low-density non-crystalline SiO2, one H2 molecule, bottleneck geometry for a single cell: centre to nearest atom of the empty glass 2.68 Å, ring composition 9 Si and 9 O, shortest guest–glass separation H···O 2.52 Å; PBE0-D3(BJ) on r2SCAN+rVV10 geometries (remark: not checked against measurements; the glass is a bond-switching model; one of the path's saddles is unconfirmed, so the barrier may be too low); permeation barrier (highest point on the lowest-barrier path through the glass, relative to the free gas) -0.06 eV; energy barrier for diffusion along the easiest path through the glass (highest point minus lowest-energy site) 0.10 eV
monoclinic InGaZnO4 (space group P2/m), Re_Ga defect, no cation disorder, net spin moment per supercell 2 μB in charge state +2 and 3 μB in charge state +1; r2SCAN meta-GGA (remark: one charge would lose its carrier to a band; such values missed their lab check); structural relaxation energy of the q = +2 state from the atomic positions of the q = +1 state 1.29 eV; Huang–Rhys factor on the q = +2 potential energy surface, starting from the q = +1 structure 47; ħΩ (charge +2, +2/+1 configuration coordinate) 24 meV; ħΩ (charge +1, +2/+1 configuration coordinate) 23 meV; emission FWHM at 0 K for hole capture in charge state +1 0.48 eV